Calculated properties

Compound  Symmetry  System  Functional  Remark  Result
RuNiAg2Al6  Amm2, #38  -  HSE  doubtful: it includes the strain energy of another functional's geometry  formation energy from the elements -0.28 eV atom⁻¹
AgSnBi  P-43m, #215  -  DFT-LDA  -  calculated E_gap 0.00 eV
Nb6AgAu3  Amm2  -  PET-OMat-S (machine-learned potential)  -  volume per atom 18.0 Å3/atom
RbHgTlCl6  P312  on the lattice of CsHgTlCl6  TASK  -  electron band mass 2.16 mₑ